DFT results

Q: What does DD-PBE0 on HSE06 geometries give for cobalt replacing hafnium (CoHf) in HfZrO$_4$ (No. 7) (polar orthorhombic phase, alternating Hf/Zr (001) layers, charge state 0, S = 5/2, approximately C1 symmetry) (remark: a lower, rearranged state exists)?
A: The total spin population on the Co atoms is 3.18 electrons, the total spin population on the Hf atoms is 0.00 electrons, the total spin population on the O atoms is 1.82 electrons and the total spin population on the Zr atoms is 0.00 electrons.

Task: estimate the DD-r2SCAN result for the carbon–carbon complex (CSi–CSi) in β-Si$_3$N$_4$ (N↑ − N↓ equivalent to 1 μB at q = +1 and 0 μB at q = 0, higher-lying local minimum at q = 0) (remark: the pair isn't bound at some charges; such values missed their lab check).
Answer: Franck–Condon relaxation energy in charge state +1 after a vertical transition from charge state 0 1.07 eV, mean number of phonons emitted (Huang–Rhys factor) on relaxing in charge state +1 from the charge 0 geometry 12, effective phonon energy ħΩ in charge state +1, along the +1/0 configuration coordinate 83 meV, Franck–Condon relaxation energy in charge state 0 after a vertical transition from charge state +1 1.09 eV, mean number of phonons emitted (Huang–Rhys factor) on relaxing in charge state 0 from the charge +1 geometry 11 and effective phonon energy ħΩ in charge state 0, along the +1/0 configuration coordinate 91 meV

Task: estimate the r²SCAN result for a near-interface As-Ga3 dangling bond for HfO$_2$ on GaAs(110) (1.2 Å into the GaAs from interface 2, the lower (110) face of GaAs against HfO2, total charge 0, reaction: As• + NH3 → As-NH2 + H) (remark: one path at one site in one model; the released atom ends up bonded, not free; more than one step, with one saddle converged; only H's modes are counted, with one too many at the saddle; not checked against measurements).
Answer: zero-point energy of the transition state minus that of the reactant state, with hydrogen -0.160 eV, ZPE correction to the forward barrier (D) -0.113 eV, ΔE$_{ZPE}$,rev (H) -0.006 eV, zero-point vibrational energy correction to the reverse activation barrier, deuterium isotope -0.004 eV, zero-point energy contribution to ΔE of reaction, with hydrogen -0.154 eV and zero-point vibrational energy (ZPVE) correction to the energy of reaction, deuterium case -0.109 eV

Q: What does r2SCAN molecular dynamics give for one impact of a neutral 75 eV Ar atom on bare Ru(0001) (incident along the normal, on a line that passes 0.77 Å from Ru at the top and 1.30 Å from Ru 2.0 Å below the top, slab at 0 K, depths below the host's highest atom, negative above it) (remark: one trajectory, not a mean)?
A: The nearest-neighbor distance of the projectile at t = 19.6 fs is 1.35 Å, the nearest-neighbor distance of the projectile at t = 25 fs is 1.60 Å, the nearest-neighbor distance of the projectile at t = 42.8 fs is 2.06 Å, the nearest-neighbor distance of the projectile at t = 59.3 fs is 2.29 Å, the nearest-neighbor distance of the projectile at t = 74.7 fs is 3.27 Å and the nearest-neighbor distance of the projectile at t = 89.9 fs is 4.38 Å.

Q: What does r2SCAN+rVV10 give for the band of the Hf-N stretch of N bonded to two C and Hf (mixed with the rock of CH3 bonded to N; symmetric N-C stretch of CH3 bonded to N; 2 modes per cell) at the reacting site after the step O-H* + Hf(NMe2)4 → O-Hf(NMe2)3* + HNMe2 on dimerized Ge(100)-(2×1) slab with one Ge–OH and one Ge–H bond per dimer (all Ge–OH on the same side of the row) (1.3 nm² supercell) (remark: not checked against measurements; the product may have lower forms)?
A: The IR intensity per cell with the field normal to the surface is 16 km/mol.

Task: estimate the TASK on r2SCAN geometries result for magnesium-doped Si$_3$Ge (P-4m2) containing 7.5×10²⁰ cm⁻³ of substitutional Mg_Si (2.08% of that sublattice) (ordered alloy host, neutral dopants in a periodic supercell, site with 2 Si and 2 Ge neighbors, lattice fixed at undoped r2SCAN values, C$_{2v}$ site, without spin-orbit coupling) (remark: not checked against measurements; its carriers are neither clearly free nor bound).
Answer: doping-induced conduction band edge shift (aligned at the host cores) 0.071 eV, spectral weight P$_{Km}$(k) of the conduction band edge state 93 % and Mg character at the bottom of the conduction band 0.4 %

Q: What does r²SCAN give for an In atom (bonded to 5 O; to 6 O without the defect; 3.47 Å from the defect) at interstitial H (charge -1; as H on metal; nearest metals Zn at 1.7 Å, In at 1.9 Å, In at 3.1 Å, Zn at 3.2 Å and In at 3.2 Å) in a-InGaZnO (In:Ga:Zn = 4:1:1) (remark: such values missed their lab check, which had only other elements; a learned potential made the glass; usually not the lowest form at this charge)?
A: The C_Q(¹¹⁵In) is 240 MHz and the asymmetry parameter η of the electric field gradient tensor is 0.80.

Task: estimate the PBE0-D3(BJ)//ωB97X-D3(BJ) result for the gas-phase ion-pair formation e⁻ + SbCl2(OSiMe3) → SbCl2⁻ + OSiMe3⁺ (rearranged) + e⁻ (remark: not checked against measurements; a ground state's spin is unsure).
Answer: thermodynamic energy threshold E$_{thr}$ at 0 K 7.97 eV